Calculations on Zr<sub>3</sub>Sb (Pmmn) with DFT (PBEsol) yield a density of states within about 0.2 eV of the Fermi level of 0.956 states/eV per atom.
With DFT (PBEsol), we obtain for Mg<sub>4</sub>AuGa (I422) (on the lattice of Mg4CuGa) a density of states within about 0.2 eV of the Fermi level of 0.386 states/eV per atom.
With MGGAC, we obtain for epsilon-TiO (-0.8% biaxial strain in the (10-10) plane) a density of states within about 0.2 eV of the Fermi level of 0.086 states/eV per atom.
With r2SCAN meta-GGA, we obtain for Sc<sub>2</sub>GeTe (R-3m) a density of states within about 0.2 eV of the Fermi level of 0.139 states/eV per atom, a Drude plasma energy (mean over directions) of 2.158 eV, a Drude plasma energy (in the basal plane) of 2.195 eV, a Drude plasma energy (along c) of 2.082 eV, a resistivity times mean free path, ρλ (mean over directions) of 60.74 10⁻¹⁶ Ω m² and a resistivity times mean free path, ρλ (in the basal plane) of 58.89 10⁻¹⁶ Ω m².
With DFT-LDA, we obtain for Ti<sub>2</sub>PtLiIn<sub>2</sub> (P-6m2) (on the lattice of Ti2PtPdIn2) a density of states within about 0.2 eV of the Fermi level of 0.786 states/eV per atom.
Calculations on D019 WCo<sub>3</sub> (-1.5% biaxial strain in the (10-10) plane) with r2SCAN meta-GGA yield a density of states within about 0.2 eV of the Fermi level of 0.565 states/eV per atom, a spin polarisation near the Fermi level of 15.96 %, a largest spin moment on one atom of 0.772 μB, an energy relative to the unstrained cell of 7.221 meV/atom and a mean in-plane stress, positive in tension of -7.295 GPa.
Calculations on Ta<sub>2</sub>Nb<sub>2</sub>CN (Imm2) (on the lattice of Ta2Mo2CN) with HSE06 hybrid DFT yield a density of states within about 0.2 eV of the Fermi level of 0.591 states/eV per atom.
With r2SCAN meta-GGA, we obtain for NbRh<sub>2</sub>Al (Fm-3m) a density of states within about 0.2 eV of the Fermi level of 1.213 states/eV per atom and a mean Fermi velocity of 2.189 10⁵ m/s.
Calculations on LuNi<sub>4</sub>Ga (F-43m) with HSE12s yield a density of states within about 0.2 eV of the Fermi level of 0.530 states/eV per atom, a shear modulus (Hill average) of 36.13 GPa, a Young's modulus (Hill average) of 100.5 GPa, an elastic constant C11 of 200.9 GPa, an elastic constant C12 of 127.8 GPa and an elastic constant C44 of 35.87 GPa.
With HSE06 hybrid DFT, we obtain for HfZr2RuN4 (P-6m2) a density of states within about 0.2 eV of the Fermi level of 0.313 states/eV per atom.
Calculations on Zn2P (Fm-3m) with DFT-LDA yield a density of states within about 0.2 eV of the Fermi level of 0.523 states/eV per atom and a mean Fermi velocity of 7.659 10⁵ m/s.
Calculations on La<sub>2</sub>Rh<sub>4</sub>NiPdB<sub>2</sub> (I4/mmm) (+3% uniaxial strain along [001]) with SCAN+rVV10 yield a density of states within about 0.2 eV of the Fermi level of 0.220 states/eV per atom.
With HSE06 hybrid DFT, we obtain for Ta<sub>2</sub>ZrTiN<sub>4</sub> (Cmmm) (remark: doubtful: the k-mesh, or the interpolation on it, may be too coarse) a density of states within about 0.2 eV of the Fermi level of 0.329 states/eV per atom.
Calculations on ZnSe (Fm-3m) (+3% biaxial strain in the (001) plane, other dimensions held) with DFT-LDA yield a density of states within about 0.2 eV of the Fermi level of 0.375 states/eV per atom, a mean Fermi velocity of 4.855 10⁵ m/s, an energy relative to the unstrained cell of 18.80 meV/atom and a mean in-plane stress, positive in tension of 5.197 GPa.
Calculations on SrPd<sub>2</sub>In (P6<sub>3</sub>/mmc) with WC yield a density of states within about 0.2 eV of the Fermi level of 0.485 states/eV per atom.
With DFT (PBEsol), we obtain for NiAl<sub>7</sub> (Fm-3m) (remark: doubtful: the k-mesh, or the interpolation on it, may be too coarse) a density of states within about 0.2 eV of the Fermi level of 0.475 states/eV per atom.
With DFT (PBEsol), we obtain for HfPd3 (Pm-3m) a density of states within about 0.2 eV of the Fermi level of 0.229 states/eV per atom and a mean Fermi velocity of 3.071 10⁵ m/s.
With SCAN, we obtain for MnGa (P2<sub>1</sub>3) (at 5 GPa) a density of states within about 0.2 eV of the Fermi level of 0.597 states/eV per atom, a spin polarisation near the Fermi level of -74.05 % and a largest spin moment on one atom of 3.217 μB.
With DFT (PBEsol), we obtain for potassium scandium ruthenium oxide (K2ScRuO6) (Amm2, #38) (remark: doubtful: the run may have ended in a false, metastable or unconverged electronic or spin state) a density of states within about 0.2 eV of the Fermi level of 0.479 states/eV per atom, a spin polarisation near the Fermi level of 19.07 % and a largest spin moment on one atom of 0.283 μB.
Calculations on ZrPd2 (I4/mmm) with DFT-LDA yield a density of states within about 0.2 eV of the Fermi level of 0.624 states/eV per atom and a mean Fermi velocity of 3.759 10⁵ m/s.
With PBEsol+SOC, we obtain for LaSi<sub>2</sub> (I4<sub>1</sub>/amd) (on the lattice of YSi2) a density of states within about 0.2 eV of the Fermi level of 0.425 states/eV per atom.
Calculations on NiAuCu<sub>2</sub> (R3m) with N12 yield a density of states within about 0.2 eV of the Fermi level of 0.572 states/eV per atom, a mean Fermi velocity of 5.075 10⁵ m/s and a largest spin moment on one atom of 0.000 μB.
With DFT-LDA, we obtain for BaSrPtZn (R3m) a density of states within about 0.2 eV of the Fermi level of 0.562 states/eV per atom.
Calculations on VCo<sub>2</sub> (Immm) with PBEsol+SOC yield a density of states within about 0.2 eV of the Fermi level of 1.430 states/eV per atom, a largest spin moment on one atom of 0.772 μB and a largest orbital moment on one atom, in size of 0.038 μB.